Simulation summary

crystal; space group; case; functional; remark; result
KAsO2; Pbcm; -1% biaxial strain in the (100) plane; GGA-PBEsol; without LO-TO splitting; highest-frequency Γ mode without LO–TO splitting 825 cm⁻¹
breithauptite (NiSb); P63/mmc; -1% uniaxial strain along [0001]; GGA-PBEsol; -; calculated band gap 0.0 eV
SnHfO4; Cmmm; -; PET-OMat-S (machine-learned potential); -; average volume per atom 13 Å^3/atom
Sc3AlGe; Pm-3m; -; HSE; -; calculated band gap 0.0 eV